DFT results

LaCu4 (I4/mmm) | HSE12 | calculated band gap: 0.00 eV